Q: What does PBE0-D3(BJ)//ωB97X-D3(BJ) give for the gas-phase ion-pair formation e⁻ + InI → In⁺ + I⁻ + e⁻ (remark: not checked against measurements)?
A: The thermochemical threshold at 0 K is 6.10 eV.

Task: estimate the RPBE//rev-vdW-DF2 result for PF2(a) → PF(a) + F(a) on the Mo(110) facet.
Answer: forward barrier Ea,fwd, referenced to the adsorbed reactant 0.10 eV

Task: estimate the r2SCAN+rVV10 result for monoclinic (P21/c) Hf0.5Zr0.5O2 with Gd on 6.25% of the cation sites and compensating vacancies on 1.56% of the O sites (stress-free, one quasi-random Hf15Zr15Gd2O63 cell).
Answer: effective CN of O 3.4 and average bond distance of O to its bonded neighbors 2.138 Å

Task: estimate the rev-vdW-DF2//r2SCAN+rVV10 result for the reaction Cl* + H* → HCl(g) (recombinative desorption) at neighbouring atoms of two dimers in one row (Ge-Cl and Ge-H) on As-substituted, otherwise H-terminated Ge(001)-2×1 (a single As, paired with the first atom in its dimer) (no As–H bond, A = 2.56 nm²) (remark: not checked against measurements).
Answer: ΔE_rxn (separated products) 1.85 eV

Task: estimate the r2SCAN-D4//ωB97X-D3(BJ) result for gaseous Co(O2CH)⁻ (quartet, rearranged, anion of: (formato)cobalt) (remark: the doublet is spin-contaminated, so the true gap may differ much).
Answer: electronic energy difference E(doublet) − E(quartet) 0.56 eV

Q: What does RPBE//rev-vdW-DF2 give for C6* (chain) → CCCCC* + C* on Si-terminated Mo3Si(110) (chain-C6: a chain of bare carbon atoms) (remark: not checked against measurements)?
A: The reaction energy for separately adsorbed reactants and products is 0.49 eV.

Task: estimate the r2SCAN on r2SCAN+rVV10 geometries result for the reaction Ta-O + H2 → Ta-H + H-O of one molecule with one Ta-O bond in glassy Ta2O5 (local geometry of one site picked for low-energy transition and final states: 1.98 Å bond from the attacked Ta (5 O ligands) to the leaving O (bound to 2 Ta, 105° apart)) (remark: not checked against measurements; a learned potential made the glass; the search is unsure in glasses with a metal).
Answer: energy of the pre-reaction complex relative to the gas-phase molecule and the bare glass 0.04 eV

Q: What does DFT-r2SCAN give for hydrogen in an interstitial position (H_i) in MgO?
A: The nearest-neighbour distance dNN of H (neighbour: O), charge +1 is 0.96 Å and the nearest-neighbour distance dNN of H (neighbour: Mg), charge -1 is 1.74 Å.

Task: estimate the PBE0-D3(BJ)//ωB97X-D3(BJ) result for the electron-induced loss of a singly charged oxygen cation from gas-phase ZrOBr leaving neutral ZrBr and 2 free electrons (remark: not checked against measurements; a ground state's spin is unsure).
Answer: thermochemical threshold at 0 K 21.46 eV

Task: estimate the DFT-r2SCAN result for hydrogen interstitial defect in a-Ga-Zn-O, Ga/Zn = 1/5 (defect charge -1, H bridging two Zn at 1.62 and 1.90 Å, H to nearest O 2.52 Å) (remark: a learned potential made the glass; this method's wavenumbers just missed their lab check).
Answer: highest hydrogen mode frequency, harmonic 1597 cm^-1 and QB(H) -0.41 e

Task: estimate the DFT-r2SCAN result for titanium-site platinum paired with a vacancy on the titanium sublattice (PtTi–VTi) in C54-TiSi2 (in the most stable geometry along its diffusion pathway) (remark: a rival form or path lies close; not checked against measurements).
Answer: relaxation volume -5.5 Å^3

Task: estimate the HSE06 + Boltzmann transport with a constant relaxation time result for TlCuSe2 [I-42d] (r2SCAN structure) (remark: the same calculation in r2SCAN missed its lab check on Hall coefficients for a constant mean free path; its Fermi surface is small, so slight doping could change this greatly; it has a gap, or nearly one, in some functional, so may be no metal).
Answer: ordinary Hall coefficient R0 at 295 K in a weak field parallel to a (negative for electron-like carriers) -27500 ×10⁻¹⁰ m³/C, ordinary Hall coefficient R0 in the low-field limit (T = 295 K, H ∥ c, negative for electrons) -30900 ×10⁻¹⁰ m³/C and direction-averaged ordinary low-field Hall coefficient RH at 295 K (negative for electrons) -28600 ×10⁻¹⁰ m³/C

Task: estimate the r2SCAN ΔSCF on r2SCAN+rVV10 geometries result for a C atom (in C9H24HfN3; bonded to 2 H, N and C; one of 3 alike) of the adsorbed product of the step O-H* + Hf(NEtMe)4 → O-Hf(NEtMe)3* + HNEtMe on amorphous SiO2 surface at a coverage of 4.1 OH per nm² (coverage = 0.69/nm2) (remark: its lab check passed, but had no case like this; one small patch, and a learned potential made the glass; the surface is metastable, as it has a lower form; the product may have lower forms).
Answer: EB(C 1s) (adsorbate-free surface E_vac = 0, calibrated to one experimental line) 291.13 eV

Q: What does vdW-DF2 give for SiCl2 on an otherwise clean Cu(111) surface (coverage 1.14 per nm², reacted: split into SiCl (on Cu) and Cl (on Cu), 1 Si-Cl bond opened) (remark: the same calculation in r2SCAN+rVV10 missed its lab check; other products may be lower)?
A: The reactive adsorption energy from the gas (negative if exothermic) is -1.01 eV.

Task: estimate the transition-state theory on optB88-vdW//r2SCAN+rVV10 result for tricarbonyl(cycloheptatriene)molybdenum adsorbed on a full inhibitor layer of butanethiol (bound by BuSH → C4H9S* + ½ H2; 5.6 per nm²) on bare TiN(100) (1.78 nm² cell, gas at 10 Pa) (remark: not checked against measurements; its electronic state is in doubt; the reference layer relaxed to a lower form; with estimated vibrations).
Answer: log10 of the equilibrium fractional coverage of the molecular (non-dissociated) precursor state at 250 °C, ignoring its reactions -9.2

Task: estimate the ωB97M-V/SMD//B3LYP-D4 with 12 explicit outer waters and a learned potential's vibrations result for the aqueous conversion of [Cu(CHN4)(H2O)4]⁺ (square pyramidal, doublet, ligand bound by 1 ring N) to [Cu(CHN4)(H2O)5]⁺ (octahedral, doublet, ligand bound by 1 ring N) (balanced by liquid water; ligand, in any protonation state: tetrazolate) (remark: not checked against measurements; unsure by about 10 kJ/mol).
Answer: Gibbs energy change under standard-state conditions at 25 °C 7.0 kJ/mol

Task: estimate the r2SCAN on r2SCAN+rVV10 geometries result for a free-standing (011) film of 12 cation layers cut from non-polar orthorhombic (Pbcn) HfO2 (indexed on a 4.9 × 5.7 × 5.2 Å cell, bare) (remark: not checked against measurements).
Answer: γ_surf (mean of both faces) 1.85 J/m², energy with respect to the bulk monoclinic (P21/c) phase 456.6 meV per cation, E_rel of the parent crystal (reference: bulk monoclinic P21/c) 92.7 meV per cation and absolute value of the vacuum-level discontinuity across the film 0.00 eV

Task: estimate the r2SCAN+rVV10 result for the reaction O-H* + Si3H8 → O-SiH2(SiH3)* + SiH4 on a-Si2N2O with mixed termination (1.7 NH2 + 3.4 OH + 3.4 NH per nm²) (A = 1.18 nm² per cell) (remark: not checked against measurements; its edge-sharing tetrahedra may be unusually reactive; one patch of a glass that a learned potential made; the slab has a lower form).
Answer: ΔE_rxn (separated reactants → adsorbed products) -1.19 eV, overall energy change of reaction from isolated reactants to isolated products -1.14 eV and reaction energy for desorption of the gaseous product 0.05 eV

Q: What does rev-vdW-DF2 give for the formation of MoO(NH2)* and H2O* from MoO(NH2)(OH)* and H* on the (001) facet of β-Mo2N terminated by both molybdenum and nitrogen (remark: the saddle is only one stage's, and another may be higher; a much lower path may exist; DFT didn't follow the whole path)?
A: The stretched Mo-O bond length in the TS geometry (bond breaking) is 2.14 Å, the dTS(O-H), forming bond is 1.39 Å, the ν_imag of the transition state (magnitude, slab frozen) is 805 cm^-1, the q_Bader(ads) at the TS is -0.40 e and the ZPE(TS) − ZPE(reactant state) is 0.05 eV.

Task: estimate the DFT-r2SCAN result for an O atom (bonded to 3 In and 1 Zn; 3.95 Å from the defect) at an O vacancy holding one H (charge +1; as H on metal; the missing O was bonded to 2 In and 1 Ga; nearest metals In at 2.1 Å, In at 2.4 Å, Zn at 2.6 Å, Ga at 2.7 Å and Zn at 3.1 Å) in amorphous In-Ga-Zn oxide (In:Ga:Zn = 2:1:1) (remark: such values missed their lab check; a learned potential made the glass).
Answer: ¹⁷O quadrupolar coupling constant C_Q -2.50 MHz and ηQ 0.52

Q: What does LDA on r2SCAN+rVV10 geometries give for a free-standing ZrO2 slab (parent phase: monoclinic P21/c, orientation: (100), cation layers: 6) (28 Å² surface cell, 1 HCl added to each of the top and bottom faces) (remark: not checked against measurements; sensitive to the arrangement of H)?
A: The absolute value of the vacuum-level discontinuity across the film is 0.00 eV.

Q: What does r2SCAN+rVV10 give for W(CO)6 on an otherwise clean Co(0001) surface (molecular adsorbate, areal density 1.19 nm⁻²) (remark: at best metastable, as a reacted form is lower in r2SCAN+rVV10)?
A: The closest bonding distance of adsorbate W to surface Co is 2.72 Å, the closest bonding distance of adsorbate C to surface Co is 1.83 Å, the closest bonding distance of adsorbate O to surface Co is 2.18 Å, the largest W-C bond length change upon adsorption is 0.228 Å and the largest C-O bond length change upon adsorption is 0.064 Å.

Task: estimate the scalar-relativistic MP2 result for the isolated neutral Ne–Ir diatomic system (lowest electronic state found, head-on collision, vs. center-of-mass energy) (remark: not checked against measurements; lacks spin-orbit coupling, which matters here).
Answer: distance of closest approach r0 at E = 3 eV 1.771 Å, distance of closest approach r0 at E = 10 eV 1.453 Å and distance of closest approach r0 at E = 30 eV 1.216 Å

Task: estimate the ωB97M-V//ωB97X-D3(BJ) result for gaseous Ni(C2H4)(CO)3 (name: tricarbonyl(ethylene)nickel).
Answer: C 2p contribution to the orbital occupied by the extra electron in the fragmented anion 64 %, O 2p contribution to the orbital occupied by the extra electron in the fragmented anion 24 %, fraction of the fragmented anion's excess-electron orbital lying outside the occupied free-atom shells 11 % and root-mean-square radius of the orbital occupied by the excess electron in the dissociated anion 2.3 Å

Q: What does transition-state theory on ωB97M-V//PBE0-D3(BJ) give for the gas-phase reaction W(OMe)6 + H2O → W(OH)(OMe)5 + MeOH (remark: not checked against measurements; the barrier from the reactants' complex may be much higher)?
A: The log10 of the pseudo-first-order rate constant in s⁻¹ at 100 Pa of co-reactant and 200 °C is -5.7, the log10 of the pseudo-first-order rate constant in s⁻¹ at 100 Pa of co-reactant and 300 °C is -4.5 and the log10 of the pseudo-first-order rate constant in s⁻¹ at 100 Pa of co-reactant and 400 °C is -3.6.

Q: What does r2SCAN+rVV10 give for the etch step (*Si)2(*SiBr)SiBr + H(g) → Si-H-Si, with the radical bridging the two atoms whose bond has parted (H• breaking the Si-Si back bond) on mono-Br-terminated Si(100)-(2×1) (one Br bonded to each dimer atom) (surface area of 1.18 nm² per cell)?
A: The d(Si–H) of the new bond in the product is 1.58 Å.

Task: estimate the HISS + one-dimensional multiphonon theory with HSE06 coupling result for P on Si's site next to interstitial H in beta-Si3N4 [P63/m] (net spin 1 μB at charge -1 and 0 μB at charge -2) (remark: it has rearranged away from the named sites; one charge is never the lowest (negative U); such values missed their lab check badly, and real capture can be far faster).
Answer: direct MPE electron capture cross section at room temperature (initial charge -1) 5.2e-19 cm²

Task: estimate the DFT-r2SCAN result for F-43m GaAs with [B_Ga] = 1.4×10²¹ cm⁻³ (6.25% of Ga sites) (neutral dopants in a periodic supercell, undoped r2SCAN lattice parameters, without SOC) (remark: not checked against measurements).
Answer: dopant scattering strength for electrons 0.41 eV from the band edge at scattering vector 1.11 Å⁻¹, as rms matrix element times cell volume 30 eV Å³

Q: What does LAK on r2SCAN geometries give for a Zn atom (bonded to 4 O; 3.88 Å from the defect) at an O vacancy (charge +2; the missing O was bonded to 1 In, 1 Ga and 1 Zn; nearest metals Zn at 2.3 Å, In at 2.6 Å, Ga at 2.7 Å, Zn at 3.2 Å and In at 3.4 Å) in amorphous InGaZnO4 (remark: such values missed their lab check; a learned potential made the glass; the sign means little, as η is near 1)?
A: The electric quadrupole interaction constant C_Q(⁶⁷Zn) is -21.9 MHz.

Task: estimate the rev-vdW-DF2//r2SCAN+rVV10 result for the reaction C6H6N* + NH3 → aniline + NH2* at a full inhibitor layer of aniline (bound by aniline → C6H6N* + ½ H2; 1.9 per nm²) on bare (0001) face of ruthenium (A = 1.57 nm² per cell) (remark: r2SCAN+rVV10 missed its lab check on layers' densities and losses).
Answer: surface reaction barrier starting from the adsorbed state 0.29 eV, apparent activation energy relative to the separated reactants -0.57 eV, ΔE_rxn (separated reactants → adsorbed products) -0.61 eV, overall energy change of reaction from isolated reactants to isolated products 1.79 eV and reaction energy for desorption of the gaseous product 2.40 eV

Q: What does ωB97M-V without VV10//ωB97X-D3(BJ) give for gaseous B(allyl)Cl2 (name: (allyl)dichloroborane)?
A: The magnitude of the dipole moment is 1.13 D.

Q: What does HSE06 on r2SCAN geometries give for a Ga atom (neighbours O at 1.84, 1.86, 1.88 and 1.88 Å; nearest metal Ga at 3.08 Å; 4.24 Å from the defect) at an O vacancy (charge +1; the missing O was bonded to 3 Ga and 1 Zn; nearest metals Ga at 1.7 Å, Ga at 2.1 Å, Ga at 2.1 Å, Zn at 2.7 Å and Ga at 3.5 Å) in gallium zinc oxide (amorphous, 5 Ga per 1 Zn) (remark: a learned potential made the glass; this form is never the stable one in HSE06)?
A: The l = 0 component of the spin population in the atom's PAW augmentation sphere is 0.003 electrons, the atomic p spin population (PAW sphere) is 0.003 electrons and the d-orbital spin population in the atom's PAW sphere is 0.001 electrons.